Computed values

ZrPt2S2Te4 (space group P3m1), neutral S vacancy (site 2 of 2), 36-atom cell, from the pure elements by rev-vdW-DF2 -> E_f 1.5 eV